Simulation summary

## am-InGaZnO4, H that isn't a hydroxyl's at interstitial H (charge 0; with a neutral H atom or a hole on O)
r2SCAN results
remark: a learned potential made the glass; such forms are almost never the stable ones; some sites aren't minima in HSE06; most sites ionize in HSE06
mean ¹H Fermi contact hyperfine coupling across 17 sites: 866 MHz
minimum isotropic ¹H hyperfine coupling constant over 17 sites: 398 MHz
¹H isotropic hyperfine parameter (upper end of the range over 17 sites): 1131 MHz
spread (1 s.d.) of the isotropic hyperfine constant a_iso of ¹H among 17 sites: 231 MHz
isotropic ¹H hyperfine coupling (mean over the 4 sites where it's bonded to 1 In and 1 Zn): 636 MHz
isotropic ¹H hyperfine coupling (mean over the 9 sites where it's bonded to 1 Zn): 1038 MHz

## F_O defect in amorphous Ga2O3, at an O site originally bonded to Ga at 1.86 Å, Ga at 1.86 Å, Ga at 1.91 Å
HSE06 results
remark: a learned potential made the glass; not checked against measurements; one site in one model; includes a lasting rearrangement of the glass
transition level (-/+) below Ec: 0.38 eV

## gaseous NbH2, name: niobium dihydride
ωB97M-V//ωB97X-D3(BJ) results
remark: not a one-electron transition, so may not be a spectrum's first strong band
E(cation, rearranged minimum) − E(cation, neutral geometry): -0.62 eV

## amorphous mixed oxide of indium, gallium and zinc in the atomic proportions 2:3:1, O atom (neighbours Ga at 1.90 Å (which has 5 O), Ga at 2.01 Å (5 O), In at 2.17 Å (6 O), Ga at 2.19 Å (5 O); 2.4 Å from the defect) at an O vacancy (charge +2; the missing O was bonded to 1 In and 2 Ga; nearest metals In at 2.1 Å, Ga at 2.3 Å, Ga at 2.5 Å, Ga at 2.6 Å and Ga at 3.5 Å)
HSE06 ΔSCF on r2SCAN geometries results
remark: not checked against measurements; a learned potential made the glass; without the cell's charged background, about 0.2 eV higher per unit of positive charge
O 1s XPS binding energy shift vs. the mean over O atoms in the defect-free film: 0.02 eV

## an O vacancy with Mg in place of Hf beside it near the interface of amorphous HfO2 on amorphous InGaZnO4, 0.0 Å into the amorphous HfO2 from interface 1
HSE06 results
remark: one site in one model
net spin moment, q = 0: 0.00 Bohr magnetons

## the gas-phase reaction Fe(acac)3 + HF → FeF(acac)2 + Hacac, acac: acetylacetonato
PBE0-D3(BJ) results
remark: not checked against measurements; a ground state's spin is unsure
ΔH_rxn at 298 K: 4.1 kJ/mol
entropy change of the reaction at 298 K and 1 bar: 62 J/(mol K)

## isolated Li⁰–Lu⁰ atom pair, lowest electronic state found, spin-unrestricted
scalar-relativistic Hartree-Fock results
remark: unlike r2SCAN's
Nα − Nβ at R = 0.15 Å: 6

## amorphous mixed oxide of indium, gallium and zinc in the atomic proportions 2:1:2, O atom (bonded to 3 Zn; 3.29 Å from the defect) at an O vacancy holding two H (charge +2; as one H on metal and a hydroxyl; the missing O was bonded to 2 In and 2 Zn; nearest metals In at 2.2 Å, In at 2.6 Å, Zn at 2.7 Å, Zn at 3.0 Å and In at 3.8 Å)
r2SCAN results
remark: such values missed their lab check; a learned potential made the glass; the structure isn't a minimum in HSE06
¹⁷O QCC (C_Q): 4.91 MHz
EFG tensor asymmetry: 0.38